Simulation summary

ZrNiSi<sub>2</sub> (P4/nmm, tetragonal) / r2SCAN / volume per atom 15 Å³ per atom
HgBeTe2 (P-4m2) / r2SCAN+rVV10 / volume per atom 28 Å³ per atom
Hf<sub>3</sub>PdAl<sub>2</sub> (Fd-3m, cubic) / r2SCAN / volume per atom 18 Å³ per atom
Ag<sub>2</sub>S<sub>3</sub> (Fdd2, orthorhombic) / r2SCAN+rVV10 / volume per atom 22 Å³ per atom
Ta<sub>9</sub>S (P4/nmm, tetragonal) / r2SCAN / volume per atom 18 Å³ per atom
LaHfNbO<sub>6</sub> (Pna2<sub>1</sub>, orthorhombic) / HSE06 / volume per atom 13 Å³ per atom
CsLiMg<sub>2</sub>Te<sub>3</sub> (P222<sub>1</sub>, orthorhombic) / r2SCAN+rVV10 / volume per atom 33 Å³ per atom
Pd<sub>3</sub>Se (Cmcm, orthorhombic) / HSE06 / volume per atom 16 Å³ per atom
TaIr<sub>4</sub>Ge (Cmmm, orthorhombic) / r2SCAN / volume per atom 16 Å³ per atom
CuHTe (P2<sub>1</sub>3, cubic) / r2SCAN+rVV10 / volume per atom 21 Å³ per atom
Zr2V2O (Fd-3m) / PBEsol / volume per atom 15 Å³ per atom
LiRuAlSi (P4mm, tetragonal) / r2SCAN / volume per atom 13 Å³ per atom
CuBS<sub>2</sub> (I-42d, tetragonal) / B3LYP / volume per atom 15 Å³ per atom
KNaHgTe (F-43m, cubic) / r2SCAN+rVV10 / volume per atom 31 Å³ per atom
Ti<sub>3</sub>CN (P3m1, trigonal) / r2SCAN / volume per atom 12 Å³ per atom
SrCu<sub>2</sub>O<sub>2</sub> (I4<sub>1</sub>/amd, tetragonal) / r2SCAN+rVV10 / volume per atom 14 Å³ per atom